Relaxed structures from a DFT study of interstitial H in amorphous In-Sc oxide (In:Sc = 5:1)

They can include metastable forms and reference structures, such as a clean host or a free molecule. Learned potentials proposed many of the starting structures, and made any amorphous part.

A periodic cell (HIn50O90Sc10, charge +1), relaxed in r2SCAN:
151
Lattice="12.4882 0 0 0 12.4882 0 0 0 12.4882" pbc="T T T"
Sc 8.782 10.731 0.057
O 5.696 0.02 0.193
In 4.162 1.588 0.155
In 1.089 0.892 0.341
O 11.541 0.039 0.493
O 11.357 6.956 0.775
In 7.167 7.487 0.873
O 1.492 11.238 0.977
In 7.254 1.155 1.144
O 6.977 5.277 1.07
In 0.856 7.694 1.096
O 9.113 2.203 1.202
O 11.216 3.726 1.21
O 10.263 9.62 1.201
Sc 5.838 10.618 1.205
O 0.89 5.494 1.338
O 2.877 7.473 1.511
O 2.897 0.944 1.686
In 9.194 4.425 1.669
In 2.89 5.219 1.741
O 5.493 8.558 1.662
O 7.802 11.425 1.671
In 12.032 10.757 1.77
In 10.885 1.502 1.947
O 5.435 2.312 1.856
O 0.412 1.909 2.122
O 8.318 7.808 2.538
In 10.441 7.881 2.549
In 6.043 4.179 2.627
In 2.926 11.577 2.581
O 0.059 8.808 2.697
In 12.337 4.316 2.833
O 5.193 11.658 2.842
O 10.623 11.976 2.911
O 10.504 5.684 3.006
O 4.482 5.592 3.106
In 4.126 7.826 3.246
O 7.521 1.087 3.353
O 2.208 3.967 3.37
O 7.993 3.993 3.415
In 1.944 1.914 3.451
O 0.858 11.346 3.564
In 8.575 11.735 3.633
O 3.428 9.902 3.695
In 5.369 1.204 3.824
O 10.88 2.562 3.863
O 3.27 0.614 4.304
In 1.456 9.482 4.417
O 5.386 3.32 4.492
O 2.484 7.543 4.536
In 7.823 8.153 4.536
In 8.859 2.336 4.552
O 5.643 8.248 4.602
O 10.102 8.187 4.624
In 11.836 12.453 4.585
O 7.521 10.325 4.741
In 5.291 10.575 4.704
O 12.367 4.807 4.911
In 3.654 4.459 5.013
O 9.662 0.393 5.121
In 10.269 5.856 5.071
O 0.633 1.505 5.218
H 0.776 5.032 5.312
O 8.171 6.168 5.314
O 5.593 0.075 5.556
In 6.936 4.471 5.615
Sc 11.711 2.985 5.895
O 9.916 3.959 5.946
O 0.438 8.643 6
O 2.123 5.279 6.187
O 11.637 11.165 6.204
In 2.51 0.618 6.314
O 7.608 2.543 6.252
O 5.139 5.488 6.332
Sc 11.002 8.859 6.338
O 2.999 2.725 6.357
Sc 1.823 7.241 6.419
O 2.218 10.907 6.41
In 5.348 7.689 6.641
O 5.335 9.984 6.735
O 7.431 8.177 6.753
O 10.608 6.874 6.98
O 9.483 10.012 7.072
In 7.399 10.315 7.067
In 9.978 12.29 7.074
In 5.97 1.039 7.327
O 10.73 1.857 7.408
O 3.37 8.137 7.385
Sc 8.612 6.662 7.472
O 7.825 12.377 7.467
O 7.542 4.964 7.643
O 0.111 3.857 7.661
Sc 2.251 3.915 7.724
In 0.553 10.86 7.745
In 9.006 3.292 7.813
O 3.832 0.093 7.981
O 0.902 0.476 8.028
In 3.678 10.335 7.972
O 5.598 2.878 8.232
Sc 5.651 4.904 8.432
O 1.165 6.811 8.443
O 11.791 9.303 8.518
O 5.534 7.039 8.742
In 11.889 5.615 8.826
In 12.245 2.135 8.938
O 9.898 4.919 8.966
O 3.532 4.907 9.096
In 9.767 9.608 9.134
O 10.288 11.91 9.099
In 3.423 7.003 9.183
O 8.52 7.628 9.277
O 1.917 10.185 9.349
O 7.718 10.248 9.267
O 1.899 2.642 9.355
In 2.434 0.645 9.521
O 8.42 2.139 9.486
In 8.207 12.395 9.604
O 6.155 0.368 9.659
O 4.897 9.757 9.665
In 0.668 8.315 9.902
In 6.638 8.521 10.043
In 6.339 2.433 10.152
O 6.824 4.808 10.204
O 11.447 7.034 10.419
In 8.727 5.853 10.516
O 0.53 4.69 10.604
O 11.168 1.832 10.685
Sc 2.502 3.96 10.907
O 2.626 7.783 10.87
In 5.266 11.384 10.89
O 0.758 12.349 10.872
Sc 11.153 12.275 10.971
O 10.244 10.187 11.088
O 4.614 3.063 11.195
O 3.443 12.471 11.161
In 9.285 2.47 11.466
In 2.076 10.644 11.525
O 8.982 0.069 11.602
O 5.832 7.194 11.627
O 9.607 4.583 11.938
In 5.67 4.88 11.905
In 10.65 8.329 11.909
O 0.481 9.072 11.948
O 7.22 2.577 12.025
O 8.708 7.431 11.963
O 6.968 9.973 11.991
O 2.177 2.533 12.189
In 11.782 5.096 12.186
O 3.66 5.254 12.327
In 4.085 8.074 12.375
O 4.021 10.179 12.463

A periodic cell (HIn50O90Sc10, charge +1), relaxed in HSE06:
151
Lattice="12.4882 0 0 0 12.4882 0 0 0 12.4882" pbc="T T T"
Sc 8.801 10.745 0.049
O 5.705 0.021 0.197
In 4.168 1.578 0.174
In 1.103 0.819 0.344
O 11.493 12.457 0.459
O 11.36 6.944 0.742
In 7.144 7.474 0.866
O 6.824 5.311 1.046
In 0.858 7.723 1.031
O 1.508 11.205 0.984
In 7.266 1.16 1.161
O 9.171 2.171 1.194
O 10.266 9.598 1.168
Sc 5.851 10.638 1.2
O 11.365 3.671 1.309
O 0.894 5.564 1.378
O 2.882 7.503 1.485
O 2.934 0.937 1.7
In 9.296 4.336 1.697
In 2.884 5.261 1.75
O 5.489 8.572 1.652
O 7.818 11.454 1.661
In 12.024 10.76 1.755
O 5.457 2.305 1.871
In 10.9 1.459 1.972
O 0.408 1.47 2.218
O 8.299 7.81 2.525
In 10.416 7.886 2.516
In 6.049 4.182 2.617
O 0.042 8.784 2.639
In 2.897 11.591 2.627
In 12.355 4.484 2.915
O 5.186 11.648 2.857
O 10.624 11.94 2.93
O 10.516 5.703 3.023
O 4.445 5.577 3.122
In 4.13 7.842 3.233
O 2.137 3.973 3.345
O 8.022 3.98 3.34
O 7.525 1.092 3.358
In 1.928 1.93 3.446
O 0.854 11.267 3.575
In 8.575 11.744 3.636
O 3.411 9.897 3.704
In 5.369 1.207 3.825
O 10.876 2.588 3.873
O 3.257 0.647 4.31
In 1.415 9.377 4.309
In 8.861 2.344 4.549
O 5.396 3.346 4.482
O 2.48 7.51 4.506
In 7.805 8.165 4.515
O 5.63 8.248 4.602
O 10.087 8.197 4.587
In 11.875 12.441 4.564
O 7.509 10.333 4.725
In 5.279 10.589 4.709
In 3.657 4.465 5.017
O 12.369 4.852 4.977
O 9.665 0.404 5.105
In 10.219 5.892 5.088
O 0.627 1.509 5.228
O 8.124 6.173 5.292
H 0.782 5.049 5.377
O 5.571 0.104 5.568
In 6.923 4.482 5.644
Sc 11.696 2.997 5.885
O 0.43 8.622 5.947
O 9.931 4.002 5.963
O 7.638 2.592 6.234
O 2.14 5.287 6.193
O 11.636 11.189 6.199
In 2.52 0.639 6.32
Sc 10.996 8.877 6.311
O 2.999 2.745 6.361
O 5.139 5.486 6.35
Sc 1.823 7.249 6.412
O 2.241 10.959 6.467
In 5.336 7.698 6.637
O 7.407 8.196 6.737
O 5.331 10 6.728
O 10.523 6.938 6.955
O 9.476 10.017 7.049
In 9.973 12.303 7.049
In 7.396 10.325 7.056
In 5.927 1.017 7.373
O 10.725 1.871 7.39
O 3.367 8.134 7.377
Sc 8.571 6.718 7.485
O 7.811 12.383 7.455
O 0.115 3.86 7.694
Sc 2.249 3.918 7.734
O 7.556 4.988 7.666
In 0.559 10.888 7.728
In 9.015 3.318 7.814
O 3.839 0.133 7.998
O 0.9 0.489 8.05
In 3.68 10.354 7.976
O 5.636 2.88 8.252
Sc 5.66 4.907 8.439
O 1.161 6.806 8.436
O 11.805 9.337 8.476
O 5.522 7.041 8.731
In 12.234 2.12 8.914
In 11.923 5.586 8.915
O 9.936 4.887 9.039
O 3.536 4.902 9.103
In 9.78 9.627 9.103
O 10.283 11.907 9.07
In 3.414 6.989 9.167
O 7.731 10.245 9.242
O 8.497 7.611 9.308
O 1.921 10.197 9.346
O 1.896 2.647 9.363
In 2.426 0.654 9.532
O 8.433 2.152 9.475
O 4.926 9.803 9.645
In 8.211 12.399 9.578
O 6.171 0.384 9.668
In 0.674 8.348 9.865
In 6.633 8.536 10.026
In 6.361 2.447 10.179
O 6.811 4.803 10.235
O 11.459 7.104 10.36
In 8.727 5.803 10.544
O 11.186 1.807 10.664
O 0.538 4.712 10.669
O 2.651 7.807 10.838
Sc 2.496 3.916 10.933
In 5.267 11.41 10.889
O 0.77 12.326 10.883
Sc 11.156 12.251 10.953
O 10.231 10.152 11.064
O 3.448 -0.001 11.155
O 4.632 3.058 11.235
In 9.312 2.421 11.452
In 2.086 10.641 11.517
O 9.005 0.048 11.552
O 5.802 7.229 11.606
In 5.587 4.948 11.878
In 10.612 8.293 11.878
O 0.507 9.078 11.912
O 7.281 2.51 12.022
O 9.659 4.536 12.01
O 8.707 7.343 11.99
O 6.995 9.972 12.006
O 2.146 2.496 12.21
In 11.816 5.05 12.263
O 3.582 5.221 12.321
In 4.082 8.124 12.358
O 4.04 10.202 12.431

A periodic cell (HIn50O90Sc10, charge -1), relaxed in r2SCAN:
151
Lattice="12.4882 0 0 0 12.4882 0 0 0 12.4882" pbc="T T T"
Sc 8.857 10.704 0.098
O 5.753 12.425 0.137
In 4.247 1.621 0.211
In 1.167 0.842 0.334
O 11.515 12.47 0.468
O 11.437 6.92 0.754
In 7.2 7.572 0.829
O 6.973 5.303 1.047
O 1.552 11.189 0.989
In 0.894 7.723 1.098
In 7.347 1.065 1.15
O 9.174 2.219 1.215
O 10.316 9.601 1.187
Sc 5.856 10.567 1.166
H 4.409 3.98 1.271
O 0.993 5.533 1.342
O 11.4 3.68 1.428
O 2.901 7.48 1.488
In 3.016 5.163 1.623
O 5.463 8.534 1.647
O 2.969 0.953 1.675
In 9.196 4.415 1.694
O 7.834 11.419 1.679
In 12.069 10.79 1.811
O 5.604 2.107 1.889
In 10.939 1.518 1.953
O 0.448 1.366 2.255
In 5.976 4.132 2.54
O 8.307 7.922 2.528
In 10.433 7.9 2.53
In 2.922 11.604 2.632
O 0.057 8.802 2.695
O 5.218 11.601 2.83
O 10.622 11.951 2.925
In 12.435 4.637 2.967
O 10.419 5.743 2.954
O 4.461 5.658 3.209
In 4.109 7.817 3.244
O 7.589 1.031 3.39
In 1.964 1.972 3.45
O 2.155 4.012 3.371
O 7.955 3.953 3.411
O 0.861 11.33 3.604
O 3.425 9.895 3.711
In 8.613 11.682 3.655
In 5.428 1.163 3.831
O 10.913 2.372 3.966
O 3.289 0.629 4.276
O 5.379 3.308 4.436
In 1.452 9.491 4.444
O 2.417 7.539 4.504
In 7.818 8.15 4.537
In 11.842 0.1 4.554
In 8.875 2.278 4.59
O 10.11 8.204 4.614
O 5.637 8.254 4.603
In 5.298 10.546 4.694
O 7.524 10.306 4.768
In 3.693 4.504 4.985
O 12.237 4.954 4.975
In 10.29 5.874 5.085
O 9.621 0.327 5.159
O 0.703 1.572 5.261
O 8.193 6.188 5.308
O 5.578 0.055 5.579
In 6.986 4.46 5.551
Sc 11.771 3.132 5.841
O 9.86 3.947 5.93
O 0.431 8.679 6.038
O 11.64 11.221 6.155
In 2.542 0.63 6.291
O 7.572 2.522 6.26
O 5.25 5.482 6.321
Sc 10.991 8.878 6.329
O 3.081 2.695 6.352
O 2.417 5.317 6.367
Sc 1.764 7.158 6.362
O 2.244 10.929 6.363
In 5.324 7.675 6.633
O 5.337 9.972 6.73
O 7.413 8.177 6.779
O 10.566 6.925 7.012
O 9.482 10.013 7.095
In 7.396 10.32 7.08
In 10.002 12.299 7.092
In 5.983 1.06 7.333
O 3.327 8.124 7.334
O 10.74 1.886 7.385
Sc 8.597 6.678 7.49
O 7.821 12.371 7.488
O 7.582 4.949 7.644
O 0.146 3.883 7.694
Sc 2.305 3.858 7.72
In 0.562 10.882 7.662
In 9.024 3.282 7.807
In 3.666 10.316 7.939
O 3.826 0.08 7.996
O 0.889 0.484 8.019
O 5.596 2.886 8.265
Sc 5.678 4.909 8.4
O 1.154 6.82 8.439
O 11.801 9.381 8.488
O 5.49 7.034 8.737
In 12.237 2.138 8.903
In 11.909 5.615 8.878
O 9.934 4.874 9.026
O 3.556 4.861 9.1
In 3.349 6.938 9.124
In 9.776 9.574 9.147
O 10.276 11.919 9.113
O 8.493 7.597 9.324
O 7.734 10.244 9.297
O 1.927 10.292 9.301
O 1.893 2.619 9.399
In 2.402 0.599 9.517
O 8.435 2.14 9.485
O 6.155 0.415 9.649
O 4.953 9.821 9.609
In 8.2 12.393 9.619
In 0.662 8.382 9.837
In 6.622 8.519 10.01
In 6.357 2.481 10.183
O 6.834 4.792 10.236
O 11.408 7.176 10.274
In 8.763 5.791 10.565
O 11.21 1.817 10.687
O 0.538 4.755 10.652
O 2.653 7.994 10.721
In 5.193 11.449 10.835
Sc 2.511 3.969 10.908
O 0.784 12.312 10.901
Sc 11.18 12.247 10.972
O 10.273 10.162 11.085
O 3.424 0.062 11.207
O 4.623 3.108 11.262
In 9.318 2.417 11.463
In 2.105 10.583 11.524
O 8.993 0.051 11.607
O 5.883 7.225 11.594
In 5.596 4.99 11.898
In 10.695 8.293 11.902
O 0.497 9.066 11.928
O 7.272 2.482 12.033
O 9.72 4.502 12.008
O 3.567 5.571 12.033
O 8.829 7.275 12.048
O 7.133 9.762 12.129
O 2.14 2.627 12.288
In 11.871 4.98 12.316
In 4.062 7.995 12.305
O 4.076 10.131 12.366

A periodic cell (HIn50O90Sc10, charge -1), relaxed in HSE06:
151
Lattice="12.4882 0 0 0 12.4882 0 0 0 12.4882" pbc="T T T"
Sc 8.869 10.699 0.104
O 5.752 12.423 0.133
In 4.243 1.62 0.225
In 1.174 0.83 0.344
O 11.52 12.457 0.475
O 11.447 6.926 0.746
In 7.18 7.578 0.81
O 6.838 5.342 1.025
O 1.553 11.194 1.003
In 0.899 7.733 1.085
In 7.356 1.07 1.153
O 9.212 2.189 1.209
O 10.329 9.592 1.177
Sc 5.863 10.581 1.158
H 4.298 3.893 1.349
O 1 5.553 1.375
O 11.422 3.695 1.473
O 2.906 7.489 1.465
In 3.017 5.17 1.635
O 5.453 8.553 1.635
O 2.974 0.949 1.689
In 9.28 4.36 1.733
O 7.849 11.447 1.673
In 12.071 10.789 1.813
O 5.623 2.108 1.886
In 10.953 1.49 1.98
O 0.457 1.376 2.245
In 5.968 4.141 2.525
O 8.294 7.914 2.507
In 10.418 7.904 2.521
O 0.062 8.804 2.673
In 2.913 11.615 2.653
O 5.215 11.6 2.838
O 10.631 11.942 2.943
In 12.463 4.67 2.995
O 10.437 5.764 2.968
O 4.443 5.669 3.216
In 4.108 7.829 3.229
O 7.591 1.033 3.399
O 7.966 3.948 3.364
O 2.137 4.003 3.397
In 1.947 1.972 3.465
O 0.852 11.314 3.613
O 3.414 9.907 3.718
In 8.61 11.691 3.656
In 5.426 1.17 3.823
O 10.886 2.363 3.974
O 3.279 0.644 4.284
O 5.388 3.328 4.422
In 1.436 9.46 4.408
O 2.426 7.545 4.498
In 7.81 8.159 4.512
In 11.842 0.067 4.578
In 8.867 2.269 4.595
O 10.089 8.244 4.585
O 5.63 8.266 4.592
In 5.298 10.557 4.694
O 7.518 10.314 4.755
In 3.696 4.509 4.98
O 12.213 4.939 4.987
In 10.275 5.875 5.089
O 9.616 0.314 5.166
O 0.682 1.555 5.26
O 8.177 6.192 5.282
In 6.992 4.471 5.548
O 5.571 0.086 5.58
Sc 11.748 3.123 5.841
O 9.854 3.952 5.936
O 0.415 8.651 5.995
O 11.636 11.221 6.182
In 2.548 0.633 6.302
O 7.579 2.545 6.251
O 5.264 5.48 6.319
Sc 10.98 8.885 6.308
O 3.059 2.697 6.355
O 2.433 5.327 6.363
Sc 1.77 7.165 6.357
O 2.236 10.946 6.399
In 5.314 7.68 6.612
O 5.333 9.99 6.721
O 7.39 8.19 6.753
O 10.505 6.961 6.964
O 9.474 10.009 7.094
In 7.394 10.319 7.076
In 9.995 12.301 7.098
In 6.011 1.076 7.327
O 3.331 8.122 7.327
O 10.733 1.886 7.384
Sc 8.57 6.716 7.474
O 7.818 12.365 7.492
O 7.6 4.962 7.644
O 0.141 3.875 7.71
Sc 2.296 3.865 7.712
In 0.564 10.89 7.682
In 9.032 3.303 7.814
In 3.668 10.33 7.942
O 3.81 0.087 8.012
O 0.878 0.481 8.046
O 5.632 2.884 8.273
Sc 5.694 4.907 8.389
O 1.151 6.804 8.434
O 11.813 9.381 8.483
O 5.492 7.03 8.708
In 12.232 2.126 8.893
In 11.948 5.577 8.954
O 3.565 4.852 9.091
O 9.969 4.855 9.069
In 3.356 6.921 9.098
In 9.788 9.596 9.137
O 10.272 11.91 9.111
O 8.486 7.586 9.321
O 7.743 10.236 9.29
O 1.931 10.278 9.311
O 1.893 2.627 9.387
In 2.397 0.617 9.526
O 8.447 2.147 9.48
O 4.974 9.849 9.594
In 8.202 12.391 9.62
O 6.172 0.42 9.656
In 0.683 8.382 9.831
In 6.615 8.516 9.977
In 6.373 2.481 10.195
O 6.832 4.796 10.238
O 11.445 7.179 10.28
In 8.762 5.774 10.566
O 11.211 1.8 10.671
O 0.541 4.739 10.704
O 2.675 7.952 10.695
In 5.179 11.47 10.825
Sc 2.523 3.944 10.914
O 0.786 12.306 10.916
Sc 11.175 12.243 10.979
O 10.275 10.135 11.082
O 3.424 0.071 11.198
O 4.651 3.101 11.283
In 9.339 2.411 11.459
In 2.095 10.603 11.53
O 9.019 0.024 11.587
O 5.856 7.262 11.564
In 5.561 5.026 11.862
In 10.679 8.269 11.889
O 0.54 9.06 11.917
O 7.316 2.442 12.022
O 9.727 4.492 12.043
O 3.544 5.529 12.042
O 8.821 7.249 12.042
O 7.154 9.758 12.171
O 2.151 2.58 12.256
In 4.054 8.03 12.291
O 4.069 10.146 12.34
In 11.878 4.983 12.357

A periodic cell (HIn50O90Sc10, charge +1), relaxed in r2SCAN:
151
Lattice="12.4882 0 0 0 12.4882 0 0 0 12.4882" pbc="T T T"
Sc 8.782 10.679 0.037
In 4.178 1.562 0.183
O 5.701 12.467 0.21
In 1.126 0.889 0.382
O 11.579 0.05 0.503
O 11.388 6.949 0.769
In 7.189 7.457 0.86
O 7.069 5.23 1.042
O 1.497 11.196 1
In 0.855 7.744 1.137
In 7.271 1.108 1.157
O 9.121 2.187 1.202
O 10.261 9.614 1.17
Sc 5.837 10.568 1.191
O 11.234 3.722 1.313
O 0.911 5.51 1.347
O 2.866 7.471 1.53
O 5.489 8.523 1.639
O 2.915 0.907 1.71
In 9.198 4.424 1.674
In 2.919 5.192 1.661
O 7.786 11.378 1.652
In 12.01 10.778 1.793
In 10.908 1.516 1.934
O 5.451 2.249 1.876
O 0.439 1.92 2.158
O 8.313 7.848 2.519
In 10.441 7.896 2.548
In 6.099 4.117 2.591
In 2.928 11.518 2.586
O 0.031 8.864 2.716
In 12.404 4.388 2.88
O 4.608 5.587 2.867
O 5.127 11.531 2.863
O 10.577 11.972 2.89
O 10.467 5.715 2.977
In 4.151 7.811 3.226
O 7.482 1.023 3.362
O 8.022 3.916 3.432
O 2.275 3.987 3.35
In 1.975 1.923 3.49
O 0.814 11.534 3.539
In 8.56 11.664 3.61
O 3.259 9.789 3.804
In 5.339 1.208 3.86
O 10.873 2.288 3.968
O 3.271 0.563 4.316
O 5.337 3.388 4.473
In 7.838 8.131 4.533
In 11.736 0.127 4.569
In 8.834 2.236 4.59
O 10.082 8.209 4.613
O 5.667 8.277 4.577
O 3.031 6.914 4.747
In 1.323 9.878 4.659
In 5.29 10.534 4.729
O 7.515 10.298 4.766
In 3.687 4.8 4.864
O 12.301 4.761 4.91
In 10.298 5.787 5.057
O 9.571 0.261 5.152
O 0.681 1.536 5.27
O 8.181 6.135 5.291
O 5.58 0.05 5.569
In 6.938 4.432 5.596
H 1.122 4.913 5.64
O 0.482 8.41 5.763
Sc 11.736 3.016 5.891
O 9.866 3.89 5.93
O 11.735 11.108 6.102
O 1.964 5.089 6.207
In 2.513 0.6 6.336
O 7.556 2.483 6.262
Sc 11.046 8.804 6.292
O 5.148 5.48 6.359
Sc 1.868 7.163 6.391
O 2.135 10.886 6.449
O 3.083 2.609 6.467
In 5.318 7.67 6.607
O 7.417 8.139 6.748
O 5.324 9.956 6.755
O 10.602 6.859 6.944
O 9.527 9.962 7.059
In 7.417 10.269 7.065
In 9.997 12.206 7.068
In 6.009 1.032 7.319
O 10.717 1.798 7.381
Sc 8.615 6.628 7.439
O 3.345 8.136 7.396
O 7.841 12.327 7.484
O 7.558 4.917 7.623
O 0.12 3.798 7.716
In 9.012 3.243 7.81
Sc 2.317 3.758 7.774
In 0.478 10.936 7.85
O 3.798 0.002 8.018
In 3.669 10.291 8.01
O 0.889 0.487 8.061
O 5.602 2.841 8.271
Sc 5.68 4.873 8.435
O 1.197 6.772 8.409
O 11.838 9.255 8.435
O 5.535 7.014 8.731
In 12.2 2.094 8.937
In 11.932 5.565 8.857
O 9.932 4.873 8.959
O 3.554 4.863 9.087
In 9.801 9.509 9.115
O 10.379 11.863 9.08
In 3.437 6.956 9.179
O 8.531 7.583 9.255
O 7.763 10.201 9.257
O 1.893 2.602 9.433
O 1.903 10.192 9.366
O 8.432 2.094 9.489
In 2.435 0.609 9.553
In 8.237 12.344 9.6
O 6.178 0.326 9.669
O 4.915 9.727 9.678
In 0.698 8.292 9.875
In 6.652 8.488 10.032
In 6.344 2.386 10.173
O 6.866 4.779 10.201
O 11.436 7.081 10.334
In 8.778 5.821 10.508
O 11.171 1.803 10.705
O 0.559 4.724 10.655
O 2.64 7.783 10.839
Sc 2.521 3.951 10.925
In 5.266 11.36 10.896
O 0.776 12.332 10.9
Sc 11.166 12.245 10.991
O 10.257 10.152 11.055
O 4.636 3.057 11.24
O 3.454 12.465 11.199
In 9.288 2.444 11.467
O 9.01 0.021 11.592
O 5.858 7.165 11.626
In 2.078 10.615 11.55
O 9.671 4.547 11.938
In 5.703 4.881 11.894
In 10.682 8.31 11.899
O 0.493 9.05 11.928
O 7.233 2.525 12.034
O 8.739 7.4 11.951
O 6.969 9.924 11.976
O 3.68 5.321 12.245
O 2.202 2.574 12.271
In 11.816 5.057 12.252
In 4.085 8.02 12.364
O 4.02 10.135 12.459

A periodic cell (HIn50O90Sc10, charge +1), relaxed in HSE06:
151
Lattice="12.4882 0 0 0 12.4882 0 0 0 12.4882" pbc="T T T"
Sc 8.797 10.681 0.044
In 4.183 1.545 0.189
O 5.709 12.459 0.201
In 1.138 0.835 0.382
O 11.552 0.007 0.489
O 11.396 6.955 0.767
In 7.183 7.465 0.84
O 7.034 5.227 1.026
O 1.506 11.186 1.015
In 0.856 7.775 1.127
In 7.285 1.108 1.154
O 9.158 2.18 1.19
O 10.265 9.609 1.15
Sc 5.844 10.576 1.177
O 11.294 3.733 1.392
O 0.917 5.563 1.391
O 2.873 7.488 1.508
O 5.482 8.53 1.628
O 7.795 11.403 1.647
O 2.945 0.907 1.724
In 9.222 4.393 1.67
In 2.917 5.221 1.672
In 12.006 10.784 1.804
In 10.92 1.502 1.942
O 5.473 2.253 1.875
O 0.44 1.718 2.166
O 8.296 7.851 2.5
In 10.422 7.921 2.536
In 6.107 4.124 2.585
In 2.909 11.54 2.618
O 0.014 8.863 2.692
In 12.383 4.547 2.933
O 4.602 5.591 2.87
O 5.116 11.525 2.864
O 10.578 11.971 2.905
O 10.46 5.75 3
In 4.144 7.836 3.215
O 2.262 3.998 3.347
O 7.483 1.034 3.358
O 8.04 3.916 3.397
In 1.949 1.944 3.487
O 0.804 11.494 3.562
In 8.558 11.682 3.612
In 5.325 1.212 3.831
O 3.252 9.798 3.801
O 10.872 2.285 3.981
O 3.253 0.593 4.315
O 5.349 3.416 4.467
In 7.822 8.157 4.506
In 11.744 0.124 4.57
In 8.841 2.243 4.574
O 5.653 8.294 4.569
O 10.045 8.293 4.573
O 3.019 6.931 4.736
In 1.336 9.856 4.669
In 5.296 10.553 4.726
In 3.706 4.842 4.837
O 7.5 10.321 4.756
O 12.29 4.789 4.953
In 10.253 5.797 5.073
O 9.563 0.271 5.152
O 0.673 1.539 5.27
O 8.144 6.155 5.267
O 5.565 0.095 5.561
In 6.936 4.457 5.6
H 1.163 4.897 5.674
O 0.47 8.402 5.763
Sc 11.727 3.02 5.883
O 9.864 3.905 5.931
O 11.712 11.127 6.114
O 7.577 2.52 6.242
O 2.007 5.075 6.209
In 2.519 0.58 6.344
Sc 11.014 8.831 6.259
O 5.155 5.494 6.354
Sc 1.855 7.153 6.393
O 2.117 10.875 6.443
O 3.082 2.559 6.526
In 5.3 7.684 6.593
O 7.383 8.168 6.727
O 5.306 9.973 6.741
O 10.504 6.922 6.883
O 9.504 9.97 7.055
In 7.399 10.282 7.067
In 9.994 12.215 7.063
In 6.11 1.115 7.243
O 10.71 1.811 7.369
Sc 8.569 6.692 7.429
O 3.337 8.118 7.393
O 7.838 12.332 7.477
O 7.579 4.939 7.624
O 0.131 3.787 7.738
In 9.036 3.279 7.817
Sc 2.326 3.73 7.788
In 0.478 10.919 7.838
In 3.661 10.282 8.019
O 0.851 0.462 8.08
O 3.723 12.437 8.051
O 5.649 2.849 8.269
Sc 5.701 4.883 8.437
O 1.194 6.75 8.412
O 11.828 9.261 8.426
O 5.531 7.014 8.717
In 12.189 2.067 8.916
O 9.984 4.848 9.011
In 11.993 5.504 8.963
O 3.571 4.844 9.088
In 9.796 9.532 9.1
O 10.347 11.858 9.074
In 3.437 6.928 9.166
O 7.756 10.199 9.245
O 8.52 7.579 9.27
O 1.89 2.586 9.442
O 1.892 10.163 9.364
O 8.439 2.105 9.469
In 2.402 0.591 9.562
In 8.229 12.342 9.594
O 6.191 0.329 9.681
O 4.935 9.743 9.671
In 0.707 8.295 9.86
In 6.647 8.492 10.026
In 6.354 2.376 10.176
O 6.866 4.782 10.213
O 11.476 7.082 10.339
In 8.788 5.793 10.511
O 11.174 1.778 10.683
O 0.578 4.708 10.728
O 2.666 7.764 10.818
Sc 2.54 3.898 10.946
In 5.242 11.384 10.877
O 0.776 12.298 10.914
O 10.249 10.12 11.045
Sc 11.158 12.228 10.989
O 3.442 12.467 11.199
O 4.664 3.039 11.259
In 9.306 2.421 11.449
O 9.022 0 11.567
O 5.841 7.172 11.62
In 2.073 10.607 11.555
In 5.684 4.898 11.886
In 10.668 8.283 11.885
O 0.528 9.043 11.913
O 7.275 2.476 12.017
O 9.703 4.519 11.967
O 8.755 7.335 11.962
O 7.005 9.884 12.013
O 2.201 2.52 12.265
In 11.832 5.05 12.308
O 3.663 5.259 12.263
In 4.086 8.049 12.35
O 4.03 10.142 12.426
